Simulation summary

PBEsol predicts that interstitial F at the Al-terminated θ-CuAl2(001)/N-terminated WC-type TaN(0001) coincidence interface (interfacial solute density of one atom per 1.08 nm², 3:15 surface cells in coincidence at 15°, TaN side strained by 0.1% and -3.7%) (remark: not checked against measurements; an idealized interface, with no sites tried inside the TaN; it's nearly two separate defects in one place) has a lowest segregation energy relative to an interstitial site in bulk CuAl2 (negative = favored) of -0.95 eV.